DFT results

[r2SCAN+U] monoclinic Co2Ta2O7 (C2/m): mean atomic spin moment of cobalt including its induced spin density = 3 μB
[DFT-r2SCAN] hexagonal TiVCP (P6_3mc): electronic density of states at the Fermi level N(E_F) = 0.21 per eV per atom